Simulation summary

MgO [Fm-3m], N on O's site next to a vacancy of Mg, in its lowest form at each charge
functional: r2SCAN meta-GGA
remark: not checked against measurements
relaxation volume in charge state -1 with the Fermi level at the valence band maximum: 4.5 Å3
relaxation volume ΔV_rel of the -1 charge state, Fermi energy at the conduction band edge: -5.3 Å3

corundum (Al2O3), (C_O + V_O) complex, in its lowest form at each charge
functional: DD-r2SCAN
remark: not checked against measurements
relaxation volume in charge state +1 with the Fermi level at the valence band maximum: 7.7 Å3
relaxation volume ΔV_rel of the +1 charge state, Fermi energy at the conduction band edge: 15.7 Å3

RuAl [Pm-3m], Al_Ru antisite paired with an Ru interstitial, lowest such form found
functional: r2SCAN meta-GGA
relaxation volume V_rel calculated with a supercell of 108 lattice sites: 25.5 Å3
Bader charge on the Al antisite: 1.64 e
Bader charge of the Ru interstitial: -2.18 e

fcc Ir [Fm-3m], interstitial F, in the lowest form on its migration path
functional: DFT (PBEsol)
remark: this method missed its lab check
V_rel: 13.8 Å3

beta-Ga2O3 [C2/m], K_i defect, in the lowest form on its migration path
functional: DFT (PBEsol)
remark: a rival form or path lies close; not checked against measurements
relaxation volume in charge state +1 with the Fermi level at the valence band maximum: 20.5 Å3
relaxation volume ΔV_rel of the +1 charge state, Fermi energy at the conduction band edge: 27.8 Å3

ferroelectric orthorhombic HfO2, (F_O + H_i) complex, in its lowest form at each charge
functional: r2SCAN meta-GGA
remark: not checked against measurements
defect relaxation volume for q = 0: 2.8 Å3
biaxial strain coefficient of the formation energy, (001) plane, tensile strain positive, charge state q = 0: -10 meV/%
strain derivative of the defect formation energy under uniaxial tension along [100], charge state 0: 11 meV/%

bixbyite In2O3 [Ia-3], Cu_In defect, in its lowest form at each charge
functional: HSEsol
remark: not checked against measurements
defect relaxation volume for q = 0: -8.6 Å3

PtAl2 [Fm-3m], Cl on Al's site
functional: r2SCAN meta-GGA
relaxation volume V_rel calculated with a supercell of 192 lattice sites: 6.9 Å3
shortest defect–Pt distance: 2.68 Å
Bader charge of the Cl defect atom: -0.54 e

diamond cubic Si [Fd-3m], interstitial W, in its lowest form at each charge
functional: DD-r2SCAN
defect relaxation volume for q = 0: 2.5 Å3
biaxial strain coefficient of the formation energy, (001) plane, tensile strain positive, charge state q = 0: -20 meV/%
strain derivative of the defect formation energy under uniaxial tension along [110], charge state 0: -9 meV/%

CaF2-type CoSi2, (As_Si + V_Si) complex, in the lowest form on its migration path
functional: RPBE
remark: a rival form or path lies close; not checked against measurements
V_rel: -1.1 Å3

monoclinic ZrO2, Li_Zr defect, in its lowest form at each charge
functional: HSE06 hybrid DFT
remark: not checked against measurements
relaxation volume in charge state -3 with the Fermi level at the valence band maximum: 4.1 Å3
relaxation volume ΔV_rel of the -3 charge state, Fermi energy at the conduction band edge: 5.8 Å3
∂E^f/∂ε_biax, (001) plane, tensile ε > 0, q = -3, E_F = VBM: -187 meV/%
rate of change of formation energy with axial tensile strain, stress applied along [100] only, charge -3, electron chemical potential at the valence band maximum: -130 meV/%

CaF2 [Fm-3m], vacancy of F, in its lowest form at each charge
functional: DD-r2SCAN
remark: not checked against measurements
relaxation volume in charge state -1 with the Fermi level at the valence band maximum: 9.1 Å3
relaxation volume ΔV_rel of the -1 charge state, Fermi energy at the conduction band edge: -2.3 Å3
∂E^f/∂ε_biax, (001) plane, tensile ε > 0, q = -1, E_F = VBM: -77 meV/%
rate of change of formation energy with axial tensile strain, stress applied along [110] only, charge -1, electron chemical potential at the valence band maximum: -21 meV/%